Formula & Theory & Shortest W-N distance (centre to ligand) [Å] & Longest W-N distance (centre to ligand) [Å] & Intrinsic atomic orbital charge on the central W [e] & Bader charge on the central W [e] \\
\hline
gaseous W(NEt2)6 & PBE0-D3(BJ) & 2.031 & 2.047 & 1.62 & 2.73 \\